DFT results

Within HSE06+D3(BJ)//r²SCAN+rVV10, the Nb_6 cluster on α-cristobalite SiO2(101) (2.4 OSiMe3/nm², 2.4 OH/nm²) (unreacted with the surface) (remark: the same calculation in r2SCAN+rVV10 missed its lab check; may include a change of the surface itself; an atom lies within the surface; rests on an intact structure that is metastable against reacting with the surface; the flat form isn't level) is found to have an energy of the heaped or upright form less the flat-lying form of -3.37 eV.